Calculated properties

According to EAM (force field), Fe2CoPd3Ni2 (#47) (under biaxial strain of +3% in the (100) plane) has a volume of 13 Å³/atom.